DFT results

formula	space group	method	shortest distance from K to its first shell of neighbours [Å]	longest distance from K to its first shell of neighbours [Å]
KTl2TaO4	Cm	r²SCAN	2.632	2.747